Computed values

HSE06+D3(BJ) gives a 2D sheet of vanadium tin platinum selenide VSnPtSe6 (Cm) (2 layers) a calculated energy gap of 0.21 eV.